Computed values

formula  system  theory  remark  B local-mode frequency, lower of two normal to the migration path, host frozen [1/cm]  higher of the two B vibrational frequencies perpendicular to the path (host atoms fixed) [1/cm]
saddle point for B diffusing into ferromagnetic Ni(100)  1.8 B atoms/nm², between its most stable site up to 2.15 Å deep and that 2.15 to 4.3 Å deep  rev-vdW-DF2  a whole plane shifted sideways, so it may depend on the slab's size; the saddle leads to a state with a displaced host atom  488  726